Calculated properties

With PBEsol ΔSCF on r2SCAN+rVV10 geometries, we obtain for a surface Hf atom (bonded to 4 O, and to O of the adsorbate; 0.8 Å below the adsorbate-free surface's top heavy atom) beside intact adsorbed acetylacetone (enol) on bare m-HfO₂(001) surface (adsorbed at a surface density of 0.95 × 10¹⁴ per cm²) (remark: its lab check passed, but had no case like this; the surface is metastable, as it has a lower form; at best metastable, as a reacted form is lower; a bond of the surface opens; less sure for a transition metal in a compound) a core-level Hf 4f7/2 binding-energy shift (relative to the substrate's own line) of -0.22 eV.

With PBEsol ΔSCF on r2SCAN+rVV10 geometries, we obtain for a Hf atom (in C8H14HfNO; bonded to O, N and 5 C, and to O of the surface) of the adsorbed product of the step O-Hf(C5H5)(NMe2)2* + MeOH → O-Hf(C5H5)(NMe2)(OMe)* + HNMe2 (earlier: HfCp(NMe2)3 binds at O-H and loses NMe2 as HNMe2) on α-cristobalite SiO₂(101) surface with 4.9 single silanol groups per nm² (adsorbed at a surface density of 0.61 × 10¹⁴ per cm²) (remark: not checked against measurements; the product may have lower forms; less sure for a transition metal in a compound) a core-level Hf 4f7/2 binding-energy shift (relative to Hf bonded to 3 N and 5 C in gaseous HfCp(NMe2)3) of 1.06 eV.

Calculations on a Hf atom (bonded to 4 O, and to O of the surface) of intact adsorbed Hf(OMe)4 on Si(100)-(2×1), with one OH and one H on each dimer, and every OH on the same side of the row (coverage 0.85 per nm²) with HSE06 ΔSCF on r2SCAN+rVV10 geometries (remark: not checked against measurements; less sure for a transition metal in a compound) yield a core-level Hf 4f7/2 binding-energy shift (relative to Hf bonded to 4 O in gaseous Hf(OMe)4) of -0.56 eV.